First-principles data

compound  symmetry  case  functional  remark  result
beta-Si3N4  P63/m  vacancy of N next to interstitial H  DFT-r2SCAN  -  charge-state transition level (2-/3-) referenced to the VBM 4.96 eV
ordered Cd₀.₅Zn₀.₅Se  P4̄m2  V_Zn, Δμ at the growth limit of lowest defect ΔHf  r2SCAN+rVV10 with HSE06 band edges  further charges may be stable  ΔEf(q = +3) with the Fermi energy at the VBM 2.05 eV; ΔEf(q = +2) with the Fermi energy at the VBM 1.63 eV; ΔEf(q = 0) with the Fermi energy at the VBM 2.16 eV; ΔEf(q = -1) with the Fermi energy at the VBM 2.37 eV; ΔEf(q = -2) with the Fermi energy at the VBM 3.23 eV
Ba7CaIr2O12  R32  (10-11) surface, ending in Ba over O, from the bulk band edges  DFT-HSE06  The ionisation energy lies outside the usual range, so it may be wrong  ionization energy 3.61 eV
Ca3Al3NbSi2O14  P321  N on O's site, site 6g at 0.09 0.23 0.76  r2SCAN with HSE06 band edges  -  charge-state transition level (3+/2+) referenced to the VBM 1.09 eV; charge-state transition level (3+/2+) under the CBM 4.50 eV; charge-state transition level (0/-) referenced to the VBM 2.23 eV; charge-state transition level (0/-) under the CBM 3.36 eV